Simulation summary

r2SCAN run on non-crystalline In–Ga–Zn oxide with [In]:[Ga]:[Zn] = 2:1:3, O atom (bonded to 1 In, 1 Ga and 1 Zn; 3.48 Å from the defect) at interstitial H (charge -1; as a hydroxyl; nearest metals Zn at 2.4 Å, Zn at 2.5 Å, Ga at 2.5 Å, In at 2.8 Å and Ga at 3.0 Å) (remark: not checked against measurements; a learned potential made the glass; metals trap two of the electrons, and in HSE06 such forms are almost never as stable as charge +1; includes a lasting rearrangement of the glass; without the cell's charged background, about 0.2 eV higher per unit of positive charge; with the core hole its sign may differ) finished: initial-state O 1s binding-energy shift (relative to its element's mean in the defect-free film) = -0.02 eV, initial-state O 1s binding-energy shift (relative to the same atom without the defect) = -0.22 eV
RPBE on r2SCAN geometries run on interstitial Y in amorphous Zr₄₁Si₁₁N₄₈, geometry-optimized from the largest cavities, site average (remark: the same calculation in r2SCAN missed its lab check; a learned potential made the glass; other atoms move most in some hops; an estimate, as the glass settled further at some sites; single hops understate the barrier to diffusion) finished: solution energy at the easiest hop's saddle (against bulk Y) = 0.85 eV